Calculated properties

r²SCAN gives BaNi$_{2}$P$_{2}$Sr (P-3m1, #164) a crystal density of 5.35 g/cm³, a ΔE vs. competing phases of 83 meV atom⁻¹, an E$_{coh}$ of 4.22 eV atom⁻¹ and a total density of states (TDOS) at E$_{F}$ of 0.70 per eV per atom.
r²SCAN predicts that RaHfN2 (P4/nmm) (temperature: 300) has a r2SCAN Boltzmann-transport lattice thermal conductivity κ$_{l}$ along the best-conducting direction at 300 K of 7.35 W m-1 K-1, a lowest directional κ$_{L}$ at 300 K (r2SCAN) of 3.63 W m-1 K-1, a lattice thermal conductivity anisotropy κ$_{max}$/κ$_{min}$ at 300 K (r2SCAN) of 2.0, an average lattice thermal conductivity κ$_{L}$ at 300 K without isotope scattering (Boltzmann transport equation, r2SCAN) of 6.12 W m-1 K-1, a mean relative phonon linewidth at 300 K (r2SCAN) of 1.7 % and a relative coherence contribution to the lattice thermal conductivity at 300 K (BTE, r2SCAN) of 2 %.
r2SCAN+rVV10 with independent particles and HSE06's gap, where absorption reaches 1 per μm gives Hg3SnF6 (R-3) (remark: by direct transitions alone, 0.47 eV above the indirect gap) an E(α = 1 μm⁻¹) of 3.30 eV.
r2SCAN+rVV10 gives AsCa$_{2}$ (I4/mmm, #139) a calculated bandgap energy of 0.00 eV.
r2SCAN+D4 gives F$_{7}$NNbTa (P2$_{1}$, #4) a crystal density of 3.98 g/cm³ and a ΔE vs. competing phases of 52 meV atom⁻¹.
r²SCAN predicts that SrPt2Cd2 (P4/mmm) has a formation energy from the elements of -0.65 eV atom⁻¹.
r²SCAN gives Ge$_{2}$PtTh$_{2}$ (P6$_{3}$mc, #186) a formation energy from the elements of -1.06 eV atom⁻¹.
PBEsol predicts that Al$_{2}$Ge$_{2}$Yb (P-3m1, #164) has a 300 K nanowire resistivity for a square cross section 8 nm on a side of 34.9 μΩ·cm.
r²SCAN predicts that CdNaSb (F-43m, #216) has a formation energy from the elements of -0.39 eV atom⁻¹.
anisotropic Eliashberg theory in PBEsol predicts that Li1 Pd1 Tl2 (Fm-3m) has a critical temperature within the anisotropic Migdal–Eliashberg formalism of 1.0 K.
r2SCAN+rVV10 gives Au$_{4}$SrZn (Cmmm, #65) a formation energy from the elements of -0.50 eV atom⁻¹.
r2SCAN, for the best-conducting or the mean polarisation gives NO$_{2}$SrW (Pmma, #51) a lowest plasmon energy (best-conducting or mean polarization) of 2.28 eV.